Computed values

crystal & case & theory & remark & binding energy of occupied level 12 counted down from the HOMO, degenerate levels counted once [eV] & binding energy of occupied level 13 counted down from the HOMO, degenerate levels counted once [eV] & binding energy of occupied level 14 counted down from the HOMO, degenerate levels counted once [eV] \\
\hline
gaseous BMe2(iPr) & name: isopropyldimethylborane & G0W0@ωB97X-D3(BJ)//ωB97X-D3(BJ) & not checked against measurements & 22.1 & 22.8 & 24.7 \\